Simulation summary

formula; symmetry; functional; ρ_calc [g/cm^3]; signed distance to the hull of all other phases (positive above) [meV atom⁻¹]; experimental value
ferrous fluoride; #164; r2SCAN+U+rVV10; 4.37; 73; FeF2 (rutile, P42/mnm): density 4.28 g/cm³